Relaxed structures from a DFT study of these cases:
- an N vacancy with added 2 H near the interface of Si3N4 on the polar faces of GaN
- an N vacancy near the interface of Si3N4 on the polar faces of GaN

They can include metastable forms and reference structures, such as a clean host or a free molecule. Learned potentials proposed many of the starting structures, and made any amorphous part.

A periodic cell (Ga75H23N145Si50, charge -1), relaxed in r2SCAN:
293
Lattice="11.4786 0 0 -0.4415 11.4701 0 -0.2932 -0.2245 23.9293" pbc="T T T"
H 7.273 10.111 0.074
N 10.142 1.216 0.449
N 0.009 6.625 0.546
N 9.167 4.401 0.688
N 1.67 0.425 0.819
N 6.989 1.939 0.781
N 3.828 2.707 0.829
N 0.744 3.557 0.834
N 6.125 4.962 0.756
N 3.03 5.766 0.824
N 2.143 8.85 0.812
N 10.518 9.627 0.785
N 4.288 11.085 0.771
N 5.245 8.065 0.91
N 8.258 7.373 0.977
N 7.396 10.337 1.052
Ga 8.724 2.489 1.262
Ga 9.206 10.949 1.339
Ga 6.529 0.242 1.44
Ga 3.355 0.894 1.448
Ga 0.389 1.667 1.361
Ga 5.688 3.148 1.403
Ga 10.936 4.869 1.425
Ga 4.725 6.243 1.402
Ga 1.77 7.024 1.361
Ga 10.104 7.838 1.366
Ga 0.824 10.178 1.381
Ga 2.571 4.082 1.458
Ga 7.829 5.561 1.469
Ga 3.894 9.328 1.485
Ga 6.923 8.577 1.714
N 0.342 1.734 3.332
N 8.789 2.501 3.271
N 10.958 4.83 3.341
N 4.786 6.26 3.34
N 1.681 7.086 3.339
N 10.086 7.848 3.322
N 9.198 10.926 3.311
N 6.533 0.178 3.395
N 3.456 0.952 3.388
N 5.652 3.231 3.352
N 2.552 3.986 3.392
N 7.87 5.548 3.386
N 3.863 9.38 3.382
N 0.79 10.129 3.351
N 6.891 8.572 3.622
Ga 1.674 0.449 3.987
Ga 10.081 1.23 3.997
Ga 7.007 1.975 3.965
Ga 3.894 2.731 4.019
Ga 0.792 3.502 3.998
Ga 9.201 4.267 3.992
Ga 6.092 5.008 4.004
Ga 3.008 5.786 3.978
Ga -0.059 6.603 4.018
Ga 2.1 8.869 4.012
Ga 10.519 9.647 3.989
Ga 4.33 11.158 4.038
Ga 8.33 7.335 4.064
Ga 7.435 10.403 4.055
Ga 5.02 8.005 4.272
N 7.027 1.966 5.932
N 9.227 4.284 5.941
N 6.146 4.963 5.932
N 3.02 5.776 5.936
N 10.562 9.665 5.949
N 1.692 0.475 5.959
N 10.123 1.255 5.958
N 3.903 2.756 5.969
N 0.817 3.516 5.952
N -0.015 6.58 5.962
N 8.464 7.348 5.982
N 2.12 8.896 5.961
N 7.553 10.465 5.986
N 4.33 11.231 5.973
H 5.588 9.163 6.408
Ga 4.83 6.34 6.478
H 6.122 7.377 6.528
Ga 3.951 9.369 6.504
Ga 6.574 0.182 6.592
Ga 3.449 0.989 6.611
Ga 0.397 1.751 6.625
Ga 8.771 2.501 6.584
Ga 5.686 3.221 6.577
Ga 2.585 4.027 6.599
Ga 10.994 4.799 6.588
Ga 7.884 5.577 6.556
Ga 1.762 7.092 6.579
Ga 10.185 7.885 6.612
Ga 0.835 10.17 6.626
Ga 9.279 10.951 6.625
Ga 7.16 8.666 6.693
N 8.779 2.504 8.543
N 5.685 3.242 8.538
N 11.011 4.799 8.547
N 7.902 5.58 8.502
N 4.8 6.305 8.497
N 1.744 7.094 8.527
N 3.921 9.347 8.498
N 6.575 0.196 8.563
N 3.468 0.974 8.574
N 0.416 1.742 8.605
N 2.597 4.024 8.561
N 10.158 7.916 8.568
N 7.092 8.659 8.633
N 0.849 10.163 8.601
N 9.261 10.932 8.591
Ga 9.22 4.31 9.122
Ga 6.137 5.039 9.119
Ga -0.016 6.606 9.14
Ga 8.392 7.352 9.15
Ga 5.283 8.091 9.099
Ga 4.343 11.13 9.139
Ga 10.116 1.248 9.204
Ga 7.008 1.985 9.179
Ga 3.919 2.757 9.207
Ga 0.855 3.528 9.241
Ga 3.049 5.814 9.173
Ga 2.174 8.863 9.196
Ga 7.491 10.433 9.221
Ga 1.735 0.455 9.283
Ga 10.582 9.691 9.293
N 10.089 1.254 11.148
N 9.216 4.344 11.054
N 6.16 4.996 11.088
N 3.028 5.808 11.133
N -0.034 6.639 11.065
N 8.382 7.374 11.064
N 5.271 8.052 11.058
N 4.3 11.094 11.092
N 7.011 1.967 11.156
N 3.915 2.765 11.169
N 0.846 3.537 11.243
N 2.169 8.838 11.169
N 7.461 10.412 11.187
N 1.745 0.44 11.277
N 10.582 9.752 11.334
Ga 6.494 0.161 11.71
Ga 8.79 2.57 11.697
Ga 10.977 4.874 11.652
Ga 7.887 5.623 11.714
Ga 4.819 6.261 11.687
Ga 10.122 7.904 11.743
Ga 7.023 8.592 11.69
Ga 3.957 9.282 11.728
Ga 3.524 0.97 11.843
Ga 5.689 3.233 11.76
Ga 1.701 7.056 11.809
Ga 0.376 1.723 11.858
Ga 2.622 4.063 11.913
Ga 9.156 11.011 11.882
Ga 0.957 10.11 12.003
H 3.848 1.141 13.442
H 0.23 1.531 13.396
N 6.105 -0.022 13.54
N 8.954 2.951 13.554
N 10.802 5.202 13.589
N 8.089 5.775 13.637
N 5.021 6.102 13.592
N 10.01 7.822 13.641
N 6.993 8.281 13.589
N 1.413 7.128 13.738
N 4.069 8.678 13.737
N 2.954 4.276 13.795
N 9.03 -0.003 13.946
N 5.583 3.141 13.856
H -0.007 4.535 14.004
N 1.58 9.816 13.963
H 6.554 3.383 14.09
Si 9.158 4.573 14.082
Si 8.409 7.419 14.146
H 4.276 9.618 14.11
Si 5.505 7.609 14.186
Si 4.562 4.649 14.345
Si -0.206 6.836 14.268
Si 5.571 1.316 14.545
H 0.447 2.654 14.45
Si 2.396 8.336 14.476
H 9.324 10.968 14.498
Si 6.958 11.173 14.616
Si 8.828 1.713 14.712
N 0.553 3.391 15.154
N 7.241 1.372 15.266
Si 2.176 3.902 15.261
Si 0.895 10.588 15.254
N 1.515 0.796 15.505
N 10.669 10.633 15.682
N 3.365 2.728 15.841
N 9.207 4.325 15.75
N 4.647 0.442 15.897
N 10.092 1.83 15.914
N 5.696 7.642 15.902
N 8.472 7.856 15.858
N 6.589 10.169 15.926
N -0.384 6.784 16.02
N 4.707 4.825 16.081
Si 10.615 3.452 16.174
N 2.807 8.035 16.167
Si -0.108 0.796 16.282
Si 3.016 1.167 16.275
H 9.051 5.115 16.362
N 1.951 5.249 16.396
Si 7.039 8.583 16.44
Si 9.806 7.578 16.9
Si 4.378 7.919 16.898
N 1.289 10.02 16.899
Si 5.268 10.857 16.913
H 6.411 2.043 17.05
Si 4.535 3.332 16.972
Si 3.447 5.386 17.197
Si 0.499 5.744 17.157
Si -0.363 10.189 17.304
N 4.249 9.567 17.531
N 11.073 4.201 17.615
Si 2.512 9.156 17.602
N 5.69 2.348 17.71
H 6.809 6.04 17.834
N 2.585 1.346 17.922
N 10.302 8.908 17.946
N -0.148 0.308 18.007
N 9.394 6.429 18.091
N 4.064 6.689 18.098
N 6.851 0.112 18.171
N 3.493 3.992 18.19
N 7.083 8.76 18.154
H 2.041 0.605 18.337
H 8.738 2.128 18.648
N 0.599 6.737 18.595
Si 7.921 5.984 18.795
Si 2.665 2.724 18.931
Si 7.365 10.353 18.884
Si 5.906 1.266 19.146
N 9.638 2.196 19.118
Si 10.055 3.878 19.05
N 8.348 4.416 19.331
N 2.102 8.839 19.336
Si 10.357 0.677 19.423
Si 10.559 6.505 19.38
N 8.973 10.664 19.506
Si 10.102 9.287 19.649
Si 6.497 8.118 19.722
Si 4.273 6.267 19.824
N 4.968 -0.075 19.944
Si 1.599 7.258 19.948
N 1.291 3.02 19.961
N 3.809 2.29 20.11
N 10.918 4.967 20.077
N 5.423 4.891 20.159
N 7.49 6.851 20.248
N 2.561 5.851 20.273
N 9.885 7.764 20.326
N 4.889 7.915 20.271
N 6.635 9.747 20.321
N 6.394 2.464 20.361
Si 7.11 4.026 20.434
N 2.132 0.312 20.501
Si 1.114 4.643 20.617
N -0.034 9.879 20.6
Si 1.711 10.056 20.582
Si 3.767 0.731 20.79
Si 4.889 3.358 20.75
Si 4.771 9.729 20.803
N 10.979 0.927 21.137
Si 1.12 1.59 21.054
H -0.393 10.693 21.117
Si 8.68 7.361 21.483
H 0.157 8.222 21.525
N 0.693 7.355 21.563
N 3.127 9.87 21.671
Si 7.241 10.09 21.93
N 8.35 0.275 22.158
N 7.356 4.289 22.169
N 0.757 4.82 22.322
N 8.181 8.735 22.329
N 4.508 3.628 22.405
N 9.532 6.016 22.365
N 5.514 10.139 22.402
N 4.068 0.932 22.464
Si 9.791 1.246 22.515
N 1.666 2.296 22.532
N 10.108 3.022 22.522
H 7.561 0.802 22.555
H 5.49 6.106 22.56
Si -0.177 6.229 22.66
Si 8.956 4.385 22.845
Si 5.78 4.71 22.944
Si 3.419 2.398 23.043
Si 0.367 3.342 23.046
Si 4.038 10.821 22.96
H 1.903 8.62 23.719
H 10.146 9.387 23.694
H 5.055 7.919 23.826
H 7.873 7.356 23.906

A periodic cell (Ga75H23N145Si50, charge -1), relaxed in r2SCAN:
293
Lattice="11.4786 0 0 -0.4415 11.4701 0 -0.2932 -0.2245 23.9293" pbc="T T T"
H 7.251 10.362 0
N 10.172 1.248 0.437
N 0.055 6.637 0.542
N 9.194 4.417 0.691
N 1.696 0.446 0.822
N 6.997 1.987 0.791
N 3.846 2.726 0.841
N 0.779 3.584 0.839
N 6.132 5.006 0.79
N 2.177 8.864 0.821
N 10.549 9.647 0.766
N 4.312 11.109 0.774
N 3.106 5.8 0.91
N 8.322 7.357 0.912
N 5.279 8.096 0.895
N 7.431 10.434 0.988
Ga 8.742 2.513 1.261
Ga 10.151 7.851 1.343
Ga 9.246 10.985 1.312
Ga 0.417 1.691 1.36
Ga 5.698 3.19 1.425
Ga 10.962 4.886 1.429
Ga 1.806 7.04 1.384
Ga 0.853 10.195 1.375
Ga 6.537 0.292 1.45
Ga 3.378 0.912 1.459
Ga 2.605 4.106 1.483
Ga 7.854 5.571 1.476
Ga 4.78 6.315 1.519
Ga 7.02 8.635 1.529
Ga 3.929 9.351 1.491
N 0.365 1.757 3.331
N 8.8 2.515 3.271
N 10.974 4.84 3.345
N 10.136 7.852 3.294
N 0.815 10.14 3.341
N 9.243 10.961 3.281
N 6.538 0.211 3.394
N 3.471 0.971 3.402
N 5.653 3.28 3.375
N 2.583 4.024 3.417
N 7.878 5.555 3.388
N 1.71 7.095 3.36
N 7.069 8.647 3.409
N 3.898 9.408 3.386
N 4.85 6.425 3.507
Ga 1.684 0.458 3.987
Ga 10.101 1.25 3.991
Ga 7.013 2.006 3.967
Ga 3.902 2.747 4.042
Ga 0.814 3.521 4.003
Ga 9.213 4.277 3.994
Ga 3.055 5.83 4.025
Ga -0.033 6.609 4.024
Ga 8.374 7.348 3.999
Ga 2.126 8.879 4.011
Ga 10.538 9.655 3.966
Ga 7.48 10.445 3.993
Ga 6.098 5.055 4.058
Ga 4.341 11.176 4.052
Ga 5.304 8.278 4.26
N 7.015 1.941 5.932
N 9.209 4.265 5.942
N 8.411 7.319 5.926
N 2.067 8.887 5.948
N 10.52 9.647 5.925
N 7.481 10.415 5.941
N 1.674 0.454 5.959
N 10.09 1.218 5.954
N 3.889 2.712 5.991
N 0.785 3.485 5.956
N 6.115 4.915 5.979
N 2.99 5.714 5.971
N -0.041 6.568 5.967
N 4.325 11.165 5.995
H 4.191 7.705 6.521
Ga 6.954 8.576 6.451
Ga 3.9 9.318 6.523
Ga 6.56 0.161 6.584
Ga 3.432 0.942 6.628
Ga 0.365 1.717 6.624
Ga 8.757 2.481 6.584
Ga 5.673 3.166 6.604
Ga 2.546 3.969 6.614
Ga 10.974 4.784 6.588
Ga 7.858 5.556 6.554
Ga 1.747 7.075 6.588
H 6.002 7.222 6.568
Ga 10.124 7.868 6.585
Ga 0.79 10.149 6.611
Ga 9.213 10.902 6.604
Ga 4.757 6.14 6.73
N 8.755 2.482 8.543
N 10.989 4.776 8.547
N 7.868 5.548 8.501
N 1.72 7.068 8.539
N 10.104 7.891 8.543
N 6.977 8.621 8.47
N 3.901 9.345 8.519
N 6.546 0.174 8.553
N 3.437 0.945 8.586
N 0.379 1.706 8.603
N 5.663 3.193 8.561
N 2.558 3.98 8.578
N 0.813 10.134 8.59
N 9.211 10.894 8.57
N 4.763 6.192 8.674
Ga 9.199 4.292 9.121
Ga -0.058 6.592 9.129
Ga 8.312 7.351 9.083
Ga 5.225 8.039 9.101
Ga 10.077 1.209 9.194
Ga 6.994 1.946 9.19
Ga 3.891 2.724 9.227
Ga 0.816 3.489 9.248
Ga 6.139 4.964 9.191
Ga 2.979 5.759 9.236
Ga 2.146 8.845 9.194
Ga 7.433 10.366 9.16
Ga 4.319 11.114 9.157
Ga 1.701 0.423 9.284
Ga 10.542 9.662 9.271
N 8.337 7.363 11.016
N 10.06 1.228 11.139
N 9.197 4.327 11.052
N 6.15 4.953 11.141
N -0.065 6.623 11.056
N 5.242 8.027 11.061
N 7.427 10.374 11.145
N 4.276 11.077 11.106
N 6.994 1.937 11.165
N 3.892 2.74 11.187
N 2.984 5.78 11.178
N 2.143 8.819 11.168
N 1.716 0.416 11.275
N 0.819 3.508 11.252
N 10.553 9.728 11.312
Ga 10.957 4.857 11.649
Ga 6.475 0.13 11.708
Ga 8.771 2.552 11.697
Ga 7.874 5.613 11.713
Ga 4.793 6.232 11.69
Ga 10.082 7.884 11.716
Ga 6.991 8.568 11.686
Ga 3.932 9.261 11.727
Ga 5.669 3.193 11.786
Ga 1.667 7.043 11.817
Ga 9.122 10.981 11.849
Ga 3.493 0.944 11.861
Ga 0.344 1.694 11.86
Ga 2.594 4.032 11.936
Ga 0.927 10.088 11.997
H 0.197 1.507 13.399
N 6.1 -0.028 13.545
H 3.8 1.11 13.451
N 8.947 2.943 13.552
N 10.793 5.195 13.587
N 8.084 5.771 13.634
N 5.009 6.091 13.598
N 9.994 7.814 13.622
N 6.981 8.273 13.586
N 1.398 7.123 13.743
N 4.057 8.667 13.737
N 2.948 4.261 13.809
N 9.022 -0.016 13.933
N 5.574 3.12 13.873
H -0.013 4.533 14.002
N 1.57 9.809 13.959
H 6.546 3.366 14.096
Si 9.15 4.566 14.081
Si 8.399 7.414 14.143
H 4.266 9.609 14.105
Si 5.494 7.599 14.186
Si -0.222 6.834 14.261
Si 4.555 4.64 14.354
H 0.444 2.655 14.454
Si 2.385 8.33 14.477
H 9.322 10.955 14.475
Si 5.582 1.309 14.561
Si 6.958 11.163 14.614
Si 8.83 1.702 14.707
N 0.549 3.39 15.16
Si 0.898 10.593 15.25
N 7.247 1.361 15.27
Si 2.174 3.895 15.275
N 1.523 0.8 15.508
N 10.674 10.638 15.678
N 9.2 4.322 15.75
N 4.653 0.446 15.907
N 10.091 1.828 15.911
N 3.366 2.729 15.858
N 5.695 7.641 15.902
N 8.47 7.855 15.853
N 6.592 10.166 15.929
N -0.388 6.785 16.014
N 4.71 4.825 16.086
Si 10.608 3.452 16.176
N 2.807 8.036 16.17
Si -0.103 0.8 16.278
Si 3.021 1.167 16.286
H 9.045 5.116 16.357
N 1.954 5.248 16.401
Si 7.039 8.58 16.439
Si 9.806 7.582 16.896
Si 4.378 7.921 16.898
N 1.294 10.025 16.896
Si 5.274 10.858 16.919
Si 4.541 3.335 16.981
H 6.421 2.05 17.055
Si 3.451 5.388 17.202
Si 0.501 5.749 17.152
Si -0.358 10.195 17.299
N 4.253 9.57 17.531
N 11.071 4.206 17.614
Si 2.515 9.162 17.601
N 5.702 2.357 17.717
H 6.817 6.04 17.843
N 2.597 1.346 17.935
N 10.306 8.914 17.939
N -0.141 0.314 18.003
N 9.401 6.433 18.09
N 4.069 6.693 18.1
N 6.861 0.118 18.171
N 3.502 3.998 18.199
N 7.092 8.762 18.152
H 2.052 0.606 18.352
N 0.611 6.746 18.586
H 8.747 2.137 18.653
Si 7.932 5.989 18.801
Si 2.677 2.729 18.939
Si 7.379 10.357 18.877
N 9.647 2.203 19.122
Si 10.066 3.884 19.057
Si 5.923 1.277 19.152
N 8.361 4.426 19.348
N 2.112 8.849 19.336
Si 10.369 0.684 19.422
Si 10.574 6.51 19.372
N 8.985 10.67 19.503
Si 10.117 9.295 19.644
Si 6.509 8.125 19.722
Si 4.284 6.276 19.826
N 4.983 -0.059 19.948
Si 1.611 7.268 19.943
N 1.301 3.028 19.963
N 3.818 2.307 20.126
N 10.936 4.976 20.076
N 5.434 4.904 20.167
N 2.572 5.86 20.27
N 7.507 6.863 20.251
N 9.91 7.77 20.316
N 4.901 7.924 20.272
N 6.646 9.756 20.314
N 6.406 2.478 20.372
N 2.148 0.323 20.511
Si 7.121 4.043 20.453
Si 1.132 4.654 20.615
N -0.021 9.892 20.595
Si 1.726 10.067 20.584
Si 3.783 0.745 20.798
Si 4.901 3.373 20.764
Si 4.788 9.743 20.803
N 10.995 0.939 21.136
Si 1.136 1.601 21.059
H -0.382 10.704 21.113
Si 8.707 7.377 21.473
H 0.173 8.235 21.521
N 0.715 7.372 21.561
N 3.147 9.885 21.673
Si 7.27 10.103 21.914
N 8.371 0.296 22.14
N 7.365 4.314 22.189
N 0.788 4.836 22.323
N 8.221 8.759 22.308
N 4.523 3.647 22.421
N 9.56 6.033 22.363
N 5.538 10.158 22.397
H 7.572 0.832 22.502
N 4.087 0.949 22.471
Si 9.811 1.269 22.508
N 1.683 2.309 22.537
N 10.131 3.045 22.519
H 5.497 6.13 22.568
Si -0.148 6.244 22.658
Si 8.976 4.405 22.848
Si 0.392 3.361 23.05
Si 5.783 4.739 22.972
Si 4.062 10.838 22.963
Si 3.436 2.413 23.054
H 1.937 8.624 23.728
H 10.179 9.406 23.675
H 7.979 7.254 23.829
H 4.999 7.874 23.804

A periodic cell (Ga75H23N145Si50, charge +3), relaxed in r2SCAN:
293
Lattice="11.4786 0 0 -0.4415 11.4701 0 -0.2932 -0.2245 23.9293" pbc="T T T"
Ga 7.19 8.663 0.148
N 10.181 1.226 0.446
N 0.039 6.641 0.555
N 9.185 4.402 0.702
N 5.328 8.083 0.66
N 1.708 0.436 0.849
N 7.008 1.954 0.819
N 3.845 2.719 0.843
N 0.776 3.582 0.846
N 6.152 4.973 0.772
N 2.227 8.859 0.839
N 10.588 9.635 0.806
N 4.315 11.1 0.782
N 3.102 5.798 0.902
N 8.382 7.292 0.862
N 7.498 10.471 0.853
Ga 8.754 2.494 1.25
Ga 0.427 1.689 1.348
Ga 1.802 7.037 1.347
Ga 6.545 0.246 1.428
Ga 5.699 3.161 1.397
Ga 10.956 4.879 1.422
Ga 4.818 6.287 1.367
Ga 10.173 7.853 1.39
Ga 4.009 9.328 1.443
Ga 0.898 10.187 1.396
Ga 9.299 10.974 1.363
Ga 3.391 0.912 1.455
Ga 2.603 4.095 1.458
Ga 7.848 5.55 1.496
H 7.022 8.614 2.505
N 0.38 1.747 3.334
N 8.818 2.504 3.274
N 10.982 4.839 3.346
N 1.712 7.096 3.347
N 10.137 7.858 3.336
N 9.262 10.942 3.32
N 6.559 0.189 3.387
N 3.497 0.951 3.41
N 5.669 3.263 3.369
N 2.59 4.009 3.407
N 7.891 5.546 3.408
N 4.851 6.336 3.388
N 3.956 9.357 3.4
N 0.848 10.129 3.371
N 7.045 8.625 3.521
Ga 7.035 2 3.939
Ga 3.037 5.811 3.942
Ga 1.702 0.462 3.987
Ga 10.123 1.256 3.998
Ga 3.917 2.741 4.021
Ga 0.819 3.515 3.99
Ga 9.236 4.258 3.991
Ga 6.124 5.018 4.01
Ga -0.023 6.596 4.021
Ga 8.408 7.309 4.007
Ga 5.248 8.085 3.969
Ga 2.144 8.861 3.994
Ga 10.569 9.653 3.993
Ga 7.501 10.474 3.99
Ga 4.37 11.171 4.031
H 5.332 8.149 5.808
N 7.027 1.98 5.92
N 0.813 3.514 5.949
N 9.225 4.28 5.941
N 3.027 5.817 5.926
N 8.359 7.339 5.948
N 10.537 9.649 5.947
N 7.471 10.43 5.944
N 1.701 0.462 5.964
N 10.108 1.234 5.959
N 3.917 2.759 5.976
N 6.138 5.029 5.956
N -0.045 6.583 5.966
N 2.143 8.871 5.953
N 4.367 11.174 5.982
Ga 6.581 0.222 6.62
Ga 3.44 1.005 6.633
Ga 0.389 1.741 6.641
Ga 8.778 2.498 6.601
Ga 5.696 3.203 6.605
Ga 2.558 4.002 6.61
Ga 10.989 4.788 6.608
Ga 7.908 5.545 6.588
Ga 1.718 7.086 6.616
Ga 10.149 7.876 6.623
Ga 7.227 8.692 6.639
Ga 0.792 10.174 6.639
Ga 9.254 10.942 6.63
Ga 4.728 6.029 6.688
Ga 3.722 9.562 6.696
N 8.763 2.501 8.544
N 5.672 3.244 8.544
N 10.999 4.795 8.549
N 7.885 5.569 8.508
N 4.793 6.295 8.545
N 1.721 7.095 8.542
N 6.991 8.63 8.506
N 3.899 9.361 8.549
N 6.553 0.201 8.563
N 3.453 0.971 8.576
N 0.395 1.732 8.602
N 2.582 4.027 8.558
N 10.11 7.91 8.557
N 0.824 10.15 8.595
N 9.217 10.912 8.576
Ga 10.092 1.236 9.221
Ga 7.003 1.99 9.215
Ga 3.901 2.759 9.242
Ga 9.217 4.3 9.151
Ga 6.154 5.005 9.196
Ga 2.989 5.801 9.238
Ga -0.056 6.6 9.164
Ga 8.349 7.343 9.152
Ga 5.236 8.087 9.155
Ga 7.45 10.423 9.223
Ga 4.331 11.171 9.213
Ga 1.709 0.45 9.306
Ga 0.833 3.517 9.268
Ga 2.115 8.856 9.264
Ga 10.548 9.688 9.316
N 8.337 7.388 11.046
N 10.058 1.248 11.149
N 9.194 4.349 11.063
N 6.137 4.991 11.121
N -0.064 6.641 11.071
N 5.239 8.053 11.069
N 4.273 11.097 11.124
N 6.988 1.97 11.167
N 3.892 2.764 11.182
N 0.823 3.534 11.249
N 3 5.808 11.159
N 2.144 8.838 11.195
N 7.423 10.401 11.167
N 1.712 0.432 11.268
N 10.549 9.751 11.328
Ga 6.471 0.168 11.74
Ga 8.772 2.573 11.721
Ga 10.956 4.874 11.683
Ga 7.868 5.63 11.741
Ga 4.792 6.257 11.726
Ga 6.991 8.595 11.725
Ga 5.66 3.22 11.807
Ga 1.666 7.055 11.847
Ga 10.089 7.906 11.756
Ga 3.928 9.289 11.78
Ga 3.477 0.97 11.888
Ga 0.348 1.716 11.873
Ga 9.122 11.011 11.905
Ga 2.595 4.054 11.952
Ga 0.924 10.113 12.039
H 0.212 1.517 13.405
H 3.711 1.116 13.456
N 6.087 0.007 13.561
N 8.935 2.959 13.564
N 10.781 5.209 13.605
N 8.069 5.784 13.645
N 5.001 6.107 13.609
N 9.983 7.83 13.644
N 6.968 8.287 13.602
N 4.046 8.69 13.749
N 2.929 4.29 13.815
N 1.386 7.135 13.756
N 9.017 -0.004 13.941
N 5.564 3.141 13.879
H -0.03 4.543 14.032
N 1.55 9.824 13.967
H 6.533 3.396 14.108
Si 9.136 4.58 14.101
H 4.253 9.624 14.139
Si 8.388 7.428 14.164
Si 5.48 7.614 14.208
Si -0.234 6.846 14.289
Si 4.536 4.657 14.374
H 0.428 2.665 14.481
Si 2.367 8.345 14.496
H 9.311 10.97 14.5
Si 5.594 1.338 14.601
Si 6.949 11.178 14.629
Si 8.824 1.724 14.728
N 0.529 3.41 15.174
N 7.247 1.376 15.294
Si 2.15 3.919 15.287
Si 0.872 10.606 15.263
N 1.498 0.813 15.515
N 10.647 10.649 15.69
N 9.181 4.334 15.767
N 4.636 0.468 15.91
N 10.077 1.844 15.93
N 3.347 2.75 15.861
N 5.673 7.65 15.915
N 8.45 7.863 15.868
N 6.569 10.175 15.933
N -0.412 6.8 16.038
N 4.687 4.845 16.101
Si 10.592 3.469 16.198
N 2.786 8.051 16.18
Si -0.122 0.811 16.294
Si 2.997 1.187 16.288
H 9.012 5.125 16.373
N 1.923 5.269 16.419
Si 7.017 8.59 16.444
Si 9.78 7.594 16.917
Si 4.355 7.933 16.911
N 1.266 10.033 16.904
Si 5.246 10.867 16.918
Si 4.515 3.352 16.995
H 6.404 2.074 17.077
Si 3.423 5.404 17.213
Si 0.47 5.765 17.18
Si -0.384 10.201 17.31
N 4.231 9.582 17.544
N 11.046 4.226 17.639
Si 2.492 9.178 17.61
N 5.674 2.37 17.732
H 6.775 6.042 17.824
N 2.568 1.362 17.938
N -0.168 0.319 18.018
N 10.278 8.924 17.964
N 9.363 6.462 18.126
N 4.043 6.706 18.115
N 6.83 0.124 18.171
N 3.475 4.015 18.214
N 7.066 8.767 18.156
H 2.017 0.622 18.345
H 8.74 2.146 18.632
N 0.558 6.765 18.624
Si 7.885 5.984 18.786
Si 2.637 2.746 18.94
Si 7.353 10.367 18.866
Si 5.893 1.272 19.146
N 9.617 2.216 19.144
Si 10.035 3.9 19.069
N 8.322 4.427 19.338
N 2.088 8.863 19.349
Si 10.34 0.697 19.424
Si 10.519 6.541 19.418
N 8.948 10.685 19.529
Si 6.459 8.133 19.706
Si 10.078 9.317 19.653
Si 4.246 6.273 19.83
Si 1.581 7.281 19.949
N 4.941 -0.067 19.956
N 1.258 3.041 19.972
N 3.766 2.318 20.143
N 10.88 4.997 20.112
N 5.407 4.901 20.184
N 7.435 6.851 20.247
N 2.535 5.87 20.287
N 4.86 7.932 20.286
N 6.612 9.764 20.301
N 6.369 2.459 20.383
Si 7.09 4.021 20.432
N 9.814 7.815 20.38
N 2.112 0.325 20.517
Si 1.092 4.668 20.617
N -0.062 9.892 20.618
Si 1.68 10.072 20.59
Si 3.743 0.755 20.791
Si 4.868 3.37 20.763
Si 4.709 9.729 20.786
N 10.969 0.94 21.149
Si 1.109 1.611 21.058
H -0.414 10.718 21.121
Si 8.598 7.326 21.471
H 0.132 8.254 21.533
N 0.661 7.381 21.569
N 3.09 9.868 21.697
Si 7.148 10.156 21.883
N 8.333 0.292 22.154
N 7.359 4.275 22.178
H 7.526 0.904 22.33
N 0.75 4.847 22.336
N 4.51 3.639 22.431
N 9.493 6.04 22.399
N 7.918 8.66 22.414
N 5.476 10.151 22.396
N 4.052 0.944 22.474
Si 9.807 1.262 22.503
N 1.662 2.311 22.546
N 10.114 3.034 22.538
H 5.525 6.111 22.572
Si -0.183 6.254 22.654
Si 8.954 4.368 22.847
Si 5.795 4.704 22.942
Si 3.414 2.412 23.046
Si 4.001 10.836 22.952
Si 0.378 3.365 23.051
H 4.638 7.771 23.646
H 1.969 8.646 23.743
H 10.276 9.416 23.714
H 8.429 6.746 23.87
H 7.303 10.778 23.907
